DFT results

Mg$_{2}$Br$_{3}$I (#156), copper-on-magnesium substitution ($\mathrm{Cu_{Mg}}$) (next to 6 Br), 1 in 8 by PBE+D3(BJ) (remark: doubtful: the moment doesn't fit the electron count, so bands are partly filled on this k-mesh) -> M$_{tot}$ per cell 0.776 Bohr magnetons, highest spin magnetic moment among all atomic sites 0.398 Bohr magnetons
Co$_{4}$GeSi$_{3}$ (#146), neutral cobalt on the germanium site ($\mathrm{Co_{Ge}}$), 32-atom cell by BLYP (remark: doubtful: the moment doesn't fit the electron count, so bands are partly filled on this k-mesh) -> M$_{tot}$ per cell 4.417 Bohr magnetons, highest spin magnetic moment among all atomic sites 1.685 Bohr magnetons
Zn$_{2}$Mg$_{3}$O$_{5}$ (#166), copper-on-magnesium substitution ($\mathrm{Cu_{Mg}}$) (site 1 of 2), 1 in 12 by PBE+U+D3 -> M$_{tot}$ per cell 1 Bohr magnetons, highest spin magnetic moment among all atomic sites 0.541 Bohr magnetons
AlBN$_{2}$ (#8), neutral boron self-interstitial ($\mathrm{B_{i}}$), 32-atom cell by r2SCAN meta-GGA -> M$_{tot}$ per cell 1 Bohr magnetons, highest spin magnetic moment among all atomic sites 0.253 Bohr magnetons
Be$_{2}$CsBO$_{3}$F$_{2}$ (#155), chlorine-on-oxygen substitution ($\mathrm{Cl_{O}}$), 1 in 12 by AM05 -> M$_{tot}$ per cell 0.992 Bohr magnetons, highest spin magnetic moment among all atomic sites 0.262 Bohr magnetons
InB$_{2}$N$_{3}$, neutral nitrogen vacancy ($\mathrm{V_{N}}$) in a sheet, 24-atom cell by PBE+D3(BJ) -> M$_{tot}$ per cell 1 Bohr magnetons, highest spin magnetic moment among all atomic sites 0.732 Bohr magnetons
AsPN$_{2}$F$_{4}$ (#8), silicon-on-nitrogen substitution ($\mathrm{Si_{N}}$) (site 1 of 2), 1 in 6 by PBE+D3(BJ) -> M$_{tot}$ per cell 1.002 Bohr magnetons, highest spin magnetic moment among all atomic sites 0.241 Bohr magnetons
CdZnSSe (P3m1), P substituting for S, 1 in 9 by DFT (PBEsol) (remark: doubtful) -> M$_{tot}$ per cell 0.498 Bohr magnetons, highest spin magnetic moment among all atomic sites 0.093 Bohr magnetons
MnCs$_{2}$S$_{2}$ (#72), phosphorus-on-sulfur substitution ($\mathrm{P_{S}}$), 25% P by PBEsol+U -> M$_{tot}$ per cell 9 Bohr magnetons, highest spin magnetic moment among all atomic sites 4.029 Bohr magnetons
LaN$_{3}$O$_{6}$ (#160), hafnium-on-lanthanum substitution ($\mathrm{Hf_{La}}$), 1 in 5 by DFT-LDA (remark: doubtful: the moment doesn't fit the electron count, so bands are partly filled on this k-mesh) -> M$_{tot}$ per cell 0.806 Bohr magnetons, highest spin magnetic moment among all atomic sites 0.046 Bohr magnetons
cubic BaZrO3 (Pm-3m), Bi substituting for Zr, 1 in 8 by DFT (PBE) (remark: doubtful) -> M$_{tot}$ per cell 0.407 Bohr magnetons, highest spin magnetic moment among all atomic sites 0.054 Bohr magnetons
HfSiC$_{2}$ (#156), phosphorus-on-carbon substitution ($\mathrm{P_{C}}$) (next to 1 Hf and 3 Si), 8.33% P by DFT-LDA (remark: doubtful) -> M$_{tot}$ per cell 0.009 Bohr magnetons, highest spin magnetic moment among all atomic sites 0.001 Bohr magnetons
Y$_{2}$PF$_{3}$ (#65), neutral phosphorus vacancy ($\mathrm{V_{P}}$), 24-atom cell by r2SCAN meta-GGA (remark: doubtful: the moment doesn't fit the electron count, so bands are partly filled on this k-mesh) -> M$_{tot}$ per cell 0.776 Bohr magnetons, highest spin magnetic moment among all atomic sites 0.118 Bohr magnetons
In$_{3}$ScO$_{6}$ (#146), calcium-on-scandium substitution ($\mathrm{Ca_{Sc}}$), 1 in 4 by r2SCAN meta-GGA -> M$_{tot}$ per cell 0.999 Bohr magnetons, highest spin magnetic moment among all atomic sites 0.078 Bohr magnetons
Al$_{3}$GaN$_{4}$ (#215), neutral aluminum vacancy ($\mathrm{V_{Al}}$), 32-atom cell by DFT (PBEsol) -> M$_{tot}$ per cell 3 Bohr magnetons, highest spin magnetic moment among all atomic sites 0.422 Bohr magnetons
KBe2BO3F2 (R32), neutral F vacancy, 36-atom cell by DFT (PBEsol) -> M$_{tot}$ per cell 1 Bohr magnetons, highest spin magnetic moment among all atomic sites 0.153 Bohr magnetons
Ge$_{3}$Si$_{3}$N$_{8}$ (#6), neutral germanium vacancy ($\mathrm{V_{Ge}}$) (site 1 of 3), 28-atom cell by DFT (PBE) -> M$_{tot}$ per cell 4 Bohr magnetons, highest spin magnetic moment among all atomic sites 0.353 Bohr magnetons
Ni3Al2 (P4/mmm), Cu substituting for Ni (next to 4 Al and 10 Ni), 1 in 24 by DFT (PBEsol) (remark: doubtful) -> M$_{tot}$ per cell 0.399 Bohr magnetons
GaSe, neutral gallium vacancy ($\mathrm{V_{Ga}}$) in a sheet, 36-atom cell by r2SCAN meta-GGA (remark: doubtful) -> M$_{tot}$ per cell 0.499 Bohr magnetons, highest spin magnetic moment among all atomic sites 0.015 Bohr magnetons
ScLuSi$_{2}$O$_{7}$ (#5), fluorine-on-oxygen substitution ($\mathrm{F_{O}}$) (site 4 of 4), 1 in 21 by DFT (PBE) -> M$_{tot}$ per cell 0.926 Bohr magnetons, highest spin magnetic moment among all atomic sites 0.225 Bohr magnetons
CrKS$_{2}$ (#166), sodium-on-potassium substitution ($\mathrm{Na_{K}}$), 1 in 7 by vdW-DF-cx -> M$_{tot}$ per cell 21 Bohr magnetons, highest spin magnetic moment among all atomic sites 3.105 Bohr magnetons
NbTaO$_{5}$ (#11), neutral oxygen vacancy ($\mathrm{V_{O}}$) (site 4 of 4), 28-atom cell by DFT (PBE) (remark: doubtful) -> M$_{tot}$ per cell 0.206 Bohr magnetons, highest spin magnetic moment among all atomic sites 0.095 Bohr magnetons
In$_{4}$Sb$_{3}$As (#215), neutral arsenic on the indium site ($\mathrm{As_{In}}$), 32-atom cell by DFT (PBE) (remark: doubtful) -> M$_{tot}$ per cell 0.239 Bohr magnetons, highest spin magnetic moment among all atomic sites 0.030 Bohr magnetons
NbTaAl$_{2}$N$_{4}$O$_{2}$ (#1), silicon-on-nitrogen substitution ($\mathrm{Si_{N}}$) (site 3 of 4), 1 in 12 by DFT (PBE) -> M$_{tot}$ per cell 1 Bohr magnetons, highest spin magnetic moment among all atomic sites 0.183 Bohr magnetons
GaInO$_{3}$ (#194), nitrogen-on-oxygen substitution ($\mathrm{N_{O}}$) (3-fold site), 1 in 18 by DFT (PBE) -> M$_{tot}$ per cell 1 Bohr magnetons, highest spin magnetic moment among all atomic sites 0.565 Bohr magnetons
tetragonal TiPbO$_{3}$, bismuth-on-titanium substitution ($\mathrm{Bi_{Ti}}$), 12.5% Bi by DFT (PBEsol) -> M$_{tot}$ per cell 0.999 Bohr magnetons, highest spin magnetic moment among all atomic sites 0.183 Bohr magnetons
Ga$_{3}$InB$_{2}$P$_{6}$ (#156), neutral phosphorus vacancy ($\mathrm{V_{P}}$) (site 5 of 6), 36-atom cell by DFT (PBEsol) (remark: doubtful: the moment doesn't fit the electron count, so bands are partly filled on this k-mesh) -> M$_{tot}$ per cell 0.621 Bohr magnetons, highest spin magnetic moment among all atomic sites 0.063 Bohr magnetons
LiC (Immm), N substituting for C, 1 in 16 by DFT (PBEsol) (remark: doubtful: the moment doesn't fit the electron count, so bands are partly filled on this k-mesh) -> M$_{tot}$ per cell 0.773 Bohr magnetons, highest spin magnetic moment among all atomic sites 0.077 Bohr magnetons
O3-TiNaO$_{2}$ (#166), neutral titanium on the sodium site ($\mathrm{Ti_{Na}}$), 28-atom cell by DFT (PBE) (remark: doubtful) -> M$_{tot}$ per cell 2.646 Bohr magnetons
B$_{6}$P$_{5}$As (#8), neutral phosphorus vacancy ($\mathrm{V_{P}}$) (site 4 of 5), 36-atom cell by WC (remark: doubtful) -> M$_{tot}$ per cell 0.042 Bohr magnetons, highest spin magnetic moment among all atomic sites 0.002 Bohr magnetons
L-SbOF (Pnma), neutral Sb vacancy, 24-atom cell by DFT-LDA -> M$_{tot}$ per cell 1 Bohr magnetons, highest spin magnetic moment among all atomic sites 0.229 Bohr magnetons
ferroelectric TaLiO$_{3}$ (#161), titanium-on-tantalum substitution ($\mathrm{Ti_{Ta}}$), 1 in 8 by DFT (PBEsol) -> M$_{tot}$ per cell 1 Bohr magnetons, highest spin magnetic moment among all atomic sites 0.115 Bohr magnetons